We ran HISS on a (010)-oriented surface of CdPb₂S₂Se (P1, no. 1) (thickness t = 4.2 Å) and found that its E_vac − E_VBM is 5.79 eV.
We ran HSEsol on a (110)-oriented surface of PbCa₃H₂ (Cmcm, no. 63) (thickness t = 13.9 Å) and found that its E_vac − E_VBM is 3.10 eV.
We ran HISS on a (101̄0)-oriented surface of MoZrN₂ (P31m, no. 157) (thickness t = 6.0 Å) and found that its E_vac − E_VBM is 3.30 eV.
When a (010)-oriented surface of ordered Hg₀.₅Zn₀.₅S₀.₅Se₀.₅ (Pm, no. 6) (thickness t = 18.1 Å) is calculated with LDA, the E_vac − E_VBM is 5.71 eV.
We ran optB86b-vdW on a 2D sheet of ytterbium oxide bromide (P4/nmm, no. 129) (number of layers: 3) (remark: 4f levels left out) and found that its E_vac − E_VBM is 7.27 eV.
We ran HISS on the (010) surface of LiLa2NbO6 (P21/c) (11.5 Å film) and found that its E_vac − E_VBM is 7.03 eV.
We ran HLE17 on a sheet of HfZr2S6 (P-31m) (3 layers) and found that its E_vac − E_VBM is 8.10 eV.
We ran r²SCAN on the (11-20) surface of LiNbO3-type MgTiO3 (R3c) (7.6 Å film) and found that its E_vac − E_VBM is 7.26 eV.
We ran HISS+SOC on a (100)-oriented surface of SnHgTl₂Te₄ (I4̄2m, no. 121) (thickness t = 4.2 Å) and found that its E_vac − E_VBM is 5.51 eV.
We ran PBEsol on the (11-20) surface of SrMg2F6 (P-31m) (10.5 Å film) and found that its E_vac − E_VBM is 8.34 eV.
We ran r2SCAN+D3(BJ) on a 2D sheet of ordered Hf₀.₅Ti₀.₅S₂ (C2/m, no. 12) (number of layers: 2) and found that its E_vac − E_VBM is 6.39 eV.
When the (001) surface of NiTi2O5 (Cmcm) (14.8 Å film) is calculated with r²SCAN, the E_vac − E_VBM is 4.93 eV.
We ran rev-vdW-DF2 on a neutral Te vacancy defect (VTe) (site 5 of 5) in a sheet of ordered Sb₂S₀.₅Te₂.₅ (supercell of 20 atoms) (remark: doubtful) and found that its E_vac − E_VBM is 4.81 eV.
When the (110) surface of Sr2P2O7 (C2/m) (17.0 Å film) is calculated with r2SCAN+D3(BJ)-ATM, the E_vac − E_VBM is 5.68 eV.
We ran HSE06 on a neutral Te vacancy defect (VTe) in a sheet of indium(II) telluride (supercell of 36 atoms) (remark: doubtful) and found that its E_vac − E_VBM is 5.54 eV.
We ran PBEsol+D3 on a (010)-oriented surface of ordered Cd₀.₅Zn₀.₅S (Cm, no. 8) (thickness t = 5.9 Å) and found that its E_vac − E_VBM is 5.96 eV.
When a 2D sheet of ordered GeSe₀.₅Te₀.₅ is calculated with HSE06 (remark: doubtful: it relaxed to a cell whose proportions differ from the given one's by over 8%), the E_vac − E_VBM is 4.56 eV.
We ran HSE12s+SOC on a (001)-oriented surface of BiIrSe (P2₁3, no. 198) (thickness t = 6.3 Å) and found that its E_vac − E_VBM is 4.78 eV.
We ran HSE06 on a (100)-oriented surface of ordered InP₀.₂₅As₀.₇₅ (Pmn2₁, no. 31) (thickness t = 6.4 Å) and found that its E_vac − E_VBM is 5.37 eV.
When a (101)-oriented surface of Ti₂Sm₂O₅S₂ (I4/mmm, no. 139) (thickness t = 3.7 Å) is calculated with r²SCAN, the E_vac − E_VBM is 5.74 eV.
We ran HSE12 on a (112̄0)-oriented surface of ordered Cs₀.₅K₀.₅ZnAs (P3̄m1, no. 164) (thickness t = 10.5 Å) and found that its E_vac − E_VBM is 4.02 eV.
When a 2D sheet of oxovanadium(V) phosphate (P4/nmm, no. 129) (number of layers: 2) is calculated with HISS, the E_vac − E_VBM is 9.49 eV.
When a 2D sheet of SnZr₄Se₁₀ is calculated with optPBE-vdW, the E_vac − E_VBM is 5.97 eV.
We ran HSE06 on a (100)-oriented surface of V₂ZrCaO₈ (I4̄m2, no. 119) (thickness t = 7.0 Å) and found that its E_vac − E_VBM is 8.53 eV.